Calculated properties

formula  symmetry  system  method  remark  result  experiment
rearranged form of amorphous Al2O3 with OH, then modified (added HF: 0.9 per nm²)  -  recoil ejection of AlF(OH) from the surface, kick along the outward normal to the group AlF(OH) as a whole, which has 2 Al-O bonds to the surface and whose Al lies 2.05 Å below the highest atom, 1.11 nm² cell at 0 K, one trajectory after a recoil of 16.22 eV  r2SCAN molecular dynamics  a learned potential made the glass  highest force resisting detachment of AlF(OH) from the surface 4.62 eV/Å; height gain of the AlF(OH) at peak restoring force 1.05 Å; angle of departure from the surface normal as the recoiling AlF(OH) comes clear 34 deg; E_∥ of AlF(OH) as it clears the surface 0.99 eV; kinetic energy of AlF(OH) in its center-of-mass frame as it clears the surface 0.47 eV; instantaneous kinetic energy of the substrate atoms as the AlF(OH) breaks clear 1.41 eV  -
amorphous In-Ga-Zn oxide (In:Ga:Zn = 2:3:1)  -  Ga atom (bonded to 4 O; 3.46 Å from the defect) at an O vacancy (charge +2; the missing O was bonded to 2 In, 1 Ga and 1 Zn; nearest metals In at 2.3 Å, In at 2.6 Å, Zn at 2.7 Å, Ga at 2.7 Å and In at 3.4 Å)  r2SCAN  not checked against measurements; a learned potential made the glass; without the cell's charged background, about 0.2 eV higher per unit of positive charge; with the core hole its sign may differ  Ga 1s binding energy shift in the initial-state approximation, relative to the Ga mean in the pristine film 0.01 eV; initial-state Ga 1s core-level binding energy shift relative to the same atom in the defect-free structure 0.28 eV  -
pristine tungsten (110) substrate  -  surface W atom (bonded to 10 W, and to O of the adsorbate; 0.1 Å above the adsorbate-free surface's top heavy atom) beside intact adsorbed MeSO3H, coverage 0.88 per nm²  r2SCAN ΔSCF on r2SCAN+rVV10 geometries  its lab check passed, but had no case like this; at best metastable, as a reacted form is lower  W 4f7/2 core-level binding energy (CLBE, Fermi-level reference, aligned to one measured peak) 31.50 eV; XPS chemical shift of W 4f7/2 from the substrate component 0.11 eV; ΔBE_initial(W 4f7/2) vs. substrate peak 0.31 eV; final-state contribution to the W 4f7/2 core-level shift relative to the substrate peak -0.20 eV  -
3C-gallium phosphide  -  Cu substituting for Ga, net spin 2 μB at charge 0 and 1 μB at charge -1  r2SCAN  this method missed its lab check  (0/−) thermodynamic transition level above the valence band edge 0.27 eV; (0/−) thermodynamic transition level below the conduction band edge 1.58 eV  GaP (F-43m): defect level above the valence band 580 meV, or 0.58 eV (for Cu, acceptor), defect level above the valence band 0.5 eV (for Cu, acceptor, radiative Cu level, approximate)
a-Ga-Zn-O (cation ratio Ga:Zn = 2:1)  -  Zn atom (bonded to 3 O; to 4 O without the defect; 2.48 Å from the defect) at an O vacancy with one H 3.0 Å away (charge -1; as H on metal; the missing O was bonded to 2 Ga and 2 Zn; the metals nearest to the vacant site are Ga at 1.1 Å, Ga at 1.7 Å, Zn at 2.5 Å, Ga at 3.2 Å and Zn at 3.4 Å)  r2SCAN  such values missed their lab check; a learned potential made the glass; metals trap two of the electrons; includes a lasting rearrangement of the glass  ⁶⁷Zn quadrupole coupling C_Q (eQV_zz/h) 42.8 MHz; EFG asymmetry parameter η 0.43  -
am-HfO2 with a surface F concentration of 6.7 at./nm²  -  surface F atom (bonded to Hf; accepting an H bond from N; 1.6 Å below the adsorbate-free surface's top heavy atom) beside intact adsorbed NH3, coverage 0.84 per nm²  r2SCAN+rVV10  one small patch, and a learned potential made the glass; the surface is metastable, as it has a lower form; a bond of the surface opens  interatomic distance between bonded F and Hf atoms 1.96 Å; H···acceptor distance of the hydrogen bond accepted from N 2.03 Å  -
Pd diffusion along the Ru(0001)/Ti-terminated TiN(111) coincidence interface  -  matched at 16:13 surface cells, rotated by 13.9°, TiN strained by 0.3% and 0.3%  PBEsol  the same calculation in r2SCAN missed its lab check; an idealized interface  energy difference between substitutional Pd and the most stable state of Pd there 0.00 eV; energy of the Pd–vacancy pair on the Ru lattice sites above the Pd ground-state configuration there 1.67 eV  -
an O vacancy with added F near the interface of Al2O3 on 4H-SiC(0001)  -  0.8 Å into the amorphous Al2O3 from interface 1, the Si face, (0001), of 4H-SiC against Al2O3  HISS  one site in one model; a lower structure may be missing; not checked against measurements  BE vs. free F atom (E_F at 4H-SiC VB edge, positive = bound) 5.29 eV  -
wurtzite gallium nitride  P63mc, #186  Mn substituting for Ga paired with a N self-interstitial, charge 0, spin 5/2, about C1 symmetry, nucleus: Ga with 4 N at 1.93 to 1.96 Å, 3.1 Å from the atom with the most spin  PBEsol on HSE06 geometries  a state with opposed spins is lower; not HSE06's ground state; the isotropic part lacks core polarization  gallium-69 contact hyperfine constant 13.2 MHz; axial hyperfine coupling constant b of ⁶⁹Ga (with A∥ = a + 2b) 0.87 MHz  -
aqueous conversion of [Ce(NCS)(H2O)7]²⁺ (dodecahedral, doublet, ligand bound by 1 N) to [Ce(NCS)(H2O)8]²⁺ (capped square antiprismatic, doublet, ligand bound by 1 N)  -  balanced by liquid water; ligand, in any protonation state: thiocyanate  ωB97M-V/SMD//B3LYP-D4 with no outer waters  not checked against measurements  standard Gibbs energy change (ΔG°, 25 °C) 0.2 kJ/mol  -
a-In-Ga-O (cation ratio In:Ga = 2:1)  -  Ga atom (with a share of the trapped electrons; neighbours O at 1.83, 1.88 and 1.90 Å; nearest metal In at 2.95 Å; 2.68 Å from the defect) at an O vacancy holding one H (charge -1; as H on metal; the missing O was bonded to 4 In; nearest metals In at 2.1 Å, In at 2.2 Å, In at 2.3 Å, In at 2.4 Å and Ga at 2.7 Å)  LAK ΔSCF on r2SCAN geometries  not checked against measurements; a learned potential made the glass; it may ionize in a larger cell; metals trap two of the electrons, and in HSE06 such forms are almost never as stable as charge +1; without the cell's charged background, about 0.2 eV higher per unit of positive charge  gallium 2p core-level binding energy minus its mean value in the film without defects -1.01 eV  -
ceria (CeO2)  Fm-3m  Sc on Ce's site, charge -1, atom: O with 1 Sc at 2.33 Å and 3 Ce at 2.33 Å, 2.3 Å from the defect  r2SCAN ΔSCF  such values missed their lab check  ΔBE(O 1s) vs. defect-free bulk -0.28 eV; O 1s BE shift due to initial-state effects, relative to the perfect lattice -0.31 eV; core-hole screening component of the oxygen 1s XPS chemical shift vs. the defect-free crystal 0.03 eV  -
pristine (111) facet of bixbyite-phase In2O3  -  etch step CF3I(g) → CF3 (on 1 O) + I (on 3 In) (CF3I breaking its C-I bond), 1.78 nm² cell  r2SCAN+rVV10  charges from the smooth valence density  Bader charge on the reacting In in the TS 1.86 e; Bader charge on the reacting O in the TS -1.13 e; Bader charge on the reacting C in the TS 2.19 e; Bader charge on the reacting I in the TS -0.33 e  -
amorphous In-Ga-Zn oxide (In:Ga:Zn = 4:1:1)  -  O atom (bonded to 3 In and 1 Zn; 3.34 Å from the defect) at an O vacancy (charge +2; the missing O was bonded to 4 In; nearest metals In at 2.0 Å, In at 2.3 Å, In at 2.5 Å, In at 2.6 Å and In at 3.1 Å)  r2SCAN  such values missed their lab check; a learned potential made the glass; includes a lasting rearrangement of the glass  ¹⁷O quadrupole coupling C_Q (eQV_zz/h) 1.14 MHz; EFG asymmetry parameter η 0.84  -
diffusion of Re along the fcc Ir Σ5 (310)[001] symmetric tilt GB  -  -  PBEsol  the same calculation in r2SCAN missed its lab check  E_m(Re_Ir–V_Ir) along [001] 1.69 eV; E_m(Re_Ir–V_Ir) along [1-30] 2.10 eV; activation energy for migration of the Re interstitial or interstitialcy along [001] 0.82 eV  -
α-quartz SiO2(10-10) with 7.6 vicinal silanols per nm²  -  etch step (*O)2SiF2 + H2O(g) → (*O)SiF2(OH) + *OH (H2O breaking the Si-O back bond; once the site has reacted with 1 HF), 1.31 nm² cell  r2SCAN+rVV10  charges from the smooth valence density  combined Bader charge at the saddle point of the atoms originally in the gas phase -0.06 e; sum of the Bader charges of the atoms from the gas phase (products adsorbed) -0.09 e  -
abstraction reaction Al(C2H5)3 + H → Al(CH3CH)(C2H5)2 + H2 in the gas phase  -  -  PW6B95-D3(BJ)//ωB97X-D3(BJ)  -  enthalpy change of the reaction at 298 K -49.6 kJ/mol  -
reaction VCl4(g) + Si2H6(g) → V(SiH3)Cl3(g) + SiH3Cl(g)  -  -  PBE0-D3(BJ)//ωB97X-D3(BJ)  not checked against measurements  enthalpy change of the reaction at 298 K 23.4 kJ/mol  -
F on O's site in amorphous InGaZnO4  -  at an O site originally bonded to Ga at 1.84 Å, Ga at 1.88 Å, Zn at 2.03 Å  HSE06 (relaxed in HSE06)  a learned potential made the glass; not checked against measurements; one site in one model; includes a lasting rearrangement of the glass  Fermi level, counted upwards from the conduction band minimum, at which the ion takes two electrons and parts into a neutral O vacancy and a distant ion (charge +1) 0.37 eV  -
the reaction Ni(CO)4* → Ni(CO)3* + CO* on Ni/Si-terminated NiSi(111) precovered with 7.8 Ni per nm²  -  1.16 nm² cell  r2SCAN+rVV10//rev-vdW-DF2  the same calculation in rev-vdW-DF2 missed its lab check on clean surfaces' barriers; the saddle is mainly another motion than the bond's breaking; the clean surface's value is doubtful  coverage-induced shift of the transition-state energy from its clean-surface value, both relative to the gas phase -1.87 eV  -
cubic Al4Sb3As  P-43m, #215  Co substituting for Al, an ordered alloy  HSE06  this method missed its lab check  highest stable defect charge state 0.00 e; lowest stable charge state -1 e  -
P42/nmc tetragonal HfO2 containing 6.25% calcium and 12.5% tantalum on the metal sites  -  stress-free, one quasi-random Hf26Ta4Ca2O64 cell  PBEsol  not checked against measurements; the tetragonal cell is distorted, and is tetragonal only on average  direction-averaged optical permittivity 5.11  -
pristine Ru(0001) slab  -  band of the antisymmetric C-H stretch of CH3 bonded to three Ru (4 modes per cell) at the reacting site before the step AlMe2* → AlMe* + Me* (earlier: AlMe3 monomer dissociates at its bond to Me), 1.0 nm² cell  rev-vdW-DF2  one Me had left the Al atom beforehand, which the equation doesn't show; other bonds also changed, which the equation doesn't show  average bond length for the stretching mode 1.126 Å  -
Pca2₁ ZrO2 with 6.25% Al on cation sites and 3.12% H on anion sites  -  stress-free, one quasi-random Zr30Al2O62H2 cell  PBEsol  -  mean static dielectric constant at fixed strain 26.3; ε_a at fixed strain (static, long axis) 21.8; low-frequency dielectric constant along [010], clamped cell 28.4; static k value along the polar c axis at fixed strain 28.8  -
monoclinic (P21/c) HfO2 with Gd on 12.5% of cation sites and F on 6.25% of anion sites  -  stress-free, one quasi-random Hf28Gd4O60F4 cell  LDA  not checked against measurements  shortest cell edge in the pseudocubic setting 5.122 Å; median of the three pseudocubic lattice parameters 5.171 Å; longest pseudocubic lattice parameter 5.268 Å  -
the reaction Si2H6* → 2 SiH3* on Si-terminated Mo3Si(110) precovered with 3.0 CO per nm²  -  1.35 nm² cell  r2SCAN+rVV10//rev-vdW-DF2  the same calculation in rev-vdW-DF2 missed its lab check on clean surfaces' barriers; the clean surface's value is doubtful  coverage-induced shift of the transition-state energy from its clean-surface value, both relative to the gas phase 0.02 eV  -
Zr2Al2O7 with an amorphous structure  -  one Ar atom, at one cell's lowest site, centred 2.15 Å from the nearest atom of the undisturbed glass, closest contact Ar to O 2.60 Å  PBE0-D3(BJ) on r2SCAN+rVV10 geometries  not checked against measurements; a learned potential made the glass  energy of solution from the gas phase (negative if energetically favourable) 1.26 eV  -
selenium-doped 2H-MoS2 (P63/mmc) at a doping concentration of 2.3×10²¹ cm⁻³ (6.25% of S sites)  -  bulk layered crystal, periodic array of neutral dopants, at the undoped r2SCAN+rVV10 lattice, no spin-orbit coupling  TASK on r2SCAN+rVV10 geometries  not checked against measurements  change in VBM energy due to doping, with the host atom cores as reference 0.006 eV; Bloch character retained by the valence band edge 100 %; projection of the VBM state onto Se 1.4 %; CBM energy of the doped crystal relative to the pristine CBM, after alignment at the host cores -0.021 eV; band-unfolding weight of the CBM state 99 %; Se character of the CBM 3.5 %  -
thermal ALD of NiAl on Al-terminated NiAl(100) using Ni(iPr-amd)2, AlCl3 and H2 dosed in that order  -  doses: 10 Pa for 2 s then 100 Pa for 10 s then 100 Pa for 10 s, with 5 s purges, iPr-amd: N,N'-diisopropylacetamidinate  a mean-field microkinetic model on rev-vdW-DF2 (worse than guessing on published processes)  this model missed its lab check; the model has no sink for the precursor's carbon, so any that stays limits growth; no growth of NiAl, with solid C favoured; that may be false, as this functional puts deposition too far uphill; not yet steady  net number of Al atoms deposited per unit area per cycle at 100 °C 0.00 atoms/nm²; net number of Ni atoms deposited per unit area per cycle at 100 °C 0.00 atoms/nm²  -
glassy Ga2O3  -  O atom (bonded to 3 Ga; 3.04 Å from the defect) at an O vacancy (charge +2; the missing O was bonded to 3 Ga; nearest metals Ga at 1.9 Å, Ga at 2.1 Å, Ga at 2.4 Å, Ga at 3.5 Å and Ga at 3.5 Å)  LAK on r2SCAN geometries  such values missed their lab check; a learned potential made the glass  ¹⁷O quadrupole coupling C_Q (eQV_zz/h) 4.17 MHz  -
cubic zinc sulfide  -  Sn substituting for Zn, charge 0  r2SCAN  such values missed their lab check, which had only other elements  mean S 2p BE shift vs. defect-free bulk in the initial-state approximation (3 atoms 2.7 Å from the defect centre, lower-valued of 2 groups at this distance) -0.39 eV; initial-state ΔE_B(S 2p) w.r.t. perfect crystal (one atom at r = 2.7 Å from defect center, higher-valued of 2 site types at this r) 0.11 eV; Zn 2p ΔBE (initial state, defective minus perfect crystal, 3-atom average at 3.6 Å from the defect center) 0.03 eV; Zn 2p ΔBE (initial state, defective minus perfect crystal, 6-atom average at 4.0 Å from the defect center) 0.00 eV; Zn 2p ΔBE (initial state, defective minus perfect crystal, 3-atom average at 4.1 Å from the defect center) 0.06 eV; S 2p ΔBE (initial state, defective minus perfect crystal, 3-atom average at 4.1 Å from the defect center) 0.07 eV  -
Bi-for-W substitution in amorphous Ni55W45  -  mean over sites  RPBE on r2SCAN geometries  not checked against measurements; a learned potential made the glass; only 1 site gave a value  substitutional energy with respect to bulk bismuth and bulk tungsten 2.03 eV  -